| Crystal | Symmetry | Theory | Remark | Result |
|---|---|---|---|---|
| Rb7DyFe6O2(PO4)8 | P-1, triclinic | r2SCAN+U | - | closest P–O contact distance 1.53 angstrom; closest Fe–O contact distance 1.89 angstrom; closest Dy–O contact distance 2.22 angstrom; closest Rb–O contact distance 2.78 angstrom |
| Cu3SbS3 | P21/c | r²SCAN | - | closest Cu–S contact distance 2.24 angstrom; closest Sb–S contact distance 2.45 angstrom |
| Ca2La2Zn3 | R-3m, rhombohedral | r²SCAN | - | Bader volume averaged over Ca sites 18.9 Å^3; Bader volume averaged over La sites 28.2 Å^3; Bader volume averaged over Zn sites 35.4 Å^3 |
| La2Sc2Sb2P | I4/mmm | r2SCAN+rVV10 | - | average interband contribution to Im(ε) in the 800–2500 nm range 16 |
| BaSrRhCu | R3m | r2SCAN+rVV10 | - | magnitude of C_Q(Sr) 11.8 MHz; highest zero-field quadrupole resonance frequency of the Sr nuclei 1.96 MHz; electric field gradient V_zz at Rh 4.71 ×10²¹ V/m²; (V_xx − V_yy)/V_zz at the Rh site 0.00; electric field gradient V_zz at Cu 4.25 ×10²¹ V/m²; (V_xx − V_yy)/V_zz at the Cu site 0.00 |
| Ba2Bi2O5 | P4/mmm, tetragonal | r²SCAN | - | orbital-resolved DOS at E_F for Ba 5d (eV⁻¹ per Ba atom) 0.034; orbital-resolved DOS at E_F for Bi 6s (eV⁻¹ per Bi atom) 0.042; orbital-resolved DOS at E_F for Bi 6p (eV⁻¹ per Bi atom) 0.061; orbital-resolved DOS at E_F for O 2p (eV⁻¹ per O atom) 0.028 |
| C6H8CdI2N4 | C2/c, monoclinic | r2SCAN+rVV10 | - | valence-band separation E_v1 − E_v2 0.00 eV |
| PmTbS3 | Pnma, orthorhombic | r²SCAN | - | valence-band separation E_v1 − E_v2 0.00 eV |
| Mg5Ge3 | I4/mcm | r²SCAN | - | shear modulus G 22.1 GPa; elastic modulus (E) 58.5 GPa; Poisson coefficient 0.32; crystallographic density D_x 3.54 g cm⁻³; inverse volume compressibility 53.5 GPa; A_U 1.3 |
| Sc7InS5 | Cmcm, orthorhombic | r²SCAN | - | calculated energy gap 0.00 eV |
| Li2NiSn3O8 | R-3m, rhombohedral | r2SCAN+U | - | VB1–VB2 splitting in the spin channel of the VBM 0.00 eV |
| UNi2Si2 | I4/mmm, tetragonal | r²SCAN | - | imaginary part of the dielectric constant due to interband transitions at 3 eV 9.0; imaginary part of the dielectric constant due to interband transitions at 5 eV 10 |
| Y2Ni2In | P4/mbm, tetragonal | r²SCAN | - | imaginary part of the dielectric constant due to interband transitions at 0.5 eV 72; imaginary part of the dielectric constant due to interband transitions at 0.75 eV 58; imaginary part of the dielectric constant due to interband transitions at 1 eV 31; imaginary part of the dielectric constant due to interband transitions at 1.25 eV 31; imaginary part of the dielectric constant due to interband transitions at 1.5 eV 22; imaginary part of the dielectric constant due to interband transitions at 2 eV 18 |
| BiPt2O6 | P-31m, trigonal | r²SCAN | - | bismuth 6s occupation number per atom 1.7; centroid of the occupied Bi 6s PDOS (E_F = 0) -8.94 eV; bismuth 6p occupation number per atom 1.2; centroid of the occupied Bi 6p PDOS (E_F = 0) -4.84 eV; platinum 5d occupation number per atom 7.5; centroid of the occupied Pt 5d PDOS (E_F = 0) -4.14 eV |
| BaCa2Au4 | Immm, orthorhombic | r²SCAN | - | resistivity–mean free path product along the worst axis 29.7 ×10⁻¹⁶ Ω m² |
| CrFeAs | P-62m, hexagonal | r2SCAN + SOC | - | magneto-crystalline anisotropy energy density K_MCA -1.78 MJ/m³; magnetocrystalline anisotropy energy -0.24 meV per magnetic atom; spin-only saturation magnetization μ₀M_s 0.31 T |
| Mg3NiSi3 | C2/m, monoclinic | r²SCAN | - | ω_p 4.38 eV; rms Fermi velocity ⟨v_F²⟩^(1/2) 6.48 ×10⁵ m/s; ρλ 17.5 ×10⁻¹⁶ Ω m²; plasma frequency along the direction where it is lowest 3.44 eV; Drude plasma energy (maximum over directions) 5.47 eV; product of resistivity and electron mean free path along the most favourable axis 12.0 ×10⁻¹⁶ Ω m² |
| Y4N2S3 | Pnnm, orthorhombic | HSE06 | - | calculated minimum direct band gap 2.45 eV; calculated SOC-corrected band gap 2.12 eV |
| RbCrP2Se4S3 | C2, monoclinic | HSE06 | - | calculated minimum direct band gap 2.69 eV |
| Fe3Ni3Si2 | Pmmm, orthorhombic | r²SCAN | - | resistivity–mean free path product along the worst axis 33.1 ×10⁻¹⁶ Ω m² |
| Y3Pd2Zn | P4/mmm, tetragonal | r²SCAN | - | resistivity–mean free path product along the worst axis 24.2 ×10⁻¹⁶ Ω m² |
| La3FeSn | P4mm, tetragonal | r²SCAN | metallic, and in good metals electrons carry most of the heat | speed of longitudinal sound waves 3.56 km s⁻¹; shear sound velocity 2.00 km s⁻¹; average sound velocity 2.23 km s⁻¹; Θ_D 216 K; glass limit of κ_lat 0.45 W/m-K |
| Cu9Al2Ge | P4/mmm, tetragonal | r²SCAN | - | closest Cu–Al contact distance 2.57 angstrom; d_NN(Cu–Cu) 2.57 angstrom; closest Cu–Ge contact distance 2.58 angstrom |
| Cr2PaIO8 | Cmmm | r2SCAN shifted to the HSE06 gap | - | RI (long-wavelength limit) 2.46; high-frequency dielectric constant 6.04; refractive index at a wavelength of 589 nm 2.61; double refraction at long wavelengths 0.219; refractive-index anisotropy at 589 nm 0.295; V-number 11 |
| Fr2GdAgCl6 | Fm-3m, cubic | r2SCAN+rVV10 | - | θ_CW -0.71 K |
| Li3Ca2TaO6 | C2/m | r²SCAN | - | m_e* (DOS) 3.3 mₑ; effective density of states for electrons at T = 300 K 1.5e+20 cm^-3; energy difference between the first and second conduction bands 0.14 eV; effective mass (holes) 2.7 mₑ; m_dh* 6.6 mₑ; hole effective density of states (Nv) at 300 K 4.3e+20 cm^-3 |
| RhIrO4 | Cmmm, orthorhombic | r²SCAN | - | average interband contribution to Im(ε) in the 800–2500 nm range 13 |
| BaRh4Sb12 | Im-3, cubic | r2SCAN+rVV10 | - | density of states at the Fermi level 0.46 per eV per atom |
| Sc6AsO12 | R-3, rhombohedral | r²SCAN | - | oxygen 2p occupation number per atom 4.9; centroid of the occupied O 2p PDOS (E_F = 0) -2.08 eV |
| K2NiFe(CN)6 | Fm-3m, cubic | r²SCAN | - | hole effective density of states (Nv) at 300 K 1.5e+21 cm^-3; VB1–VB2 splitting in the spin channel of the VBM 0.00 eV; energy spacing ΔE between the α- and β-spin valence-band tops 0.02 eV |
| Fe14RuIr | Cmmm, orthorhombic | r²SCAN | - | volume per atom 12.2 A^3/atom |
| MnPaReO6 | P-31c, trigonal | r2SCAN+U | - | volume per atom 12.8 A^3/atom |